{"formula": "α-cristobalite SiO₂ (101) with silanol number αOH = 4.9 nm⁻² (single silanols)", "case": "C atom (in C6H17N2OZr; bonded to 3 H and N; C-N 1.44 Å) of the adsorbed product of the step O-Zr(NEtMe)3* + H2O → O-Zr(NEtMe)2(OH)* + HNEtMe (earlier: Zr(NEtMe)4 binds at O-H and loses NEtMe as HNEtMe), 0.61 nm⁻² coverage", "xc": "PBEsol ΔSCF on r²SCAN+rVV10 geometries", "remark": "its lab check passed, but had no case like this; the product may have lower forms", "binding energy Eb of the carbon 1s level with respect to the vacuum level of the surface without adsorbates (calibrated to one measured line) [eV]": 290.66}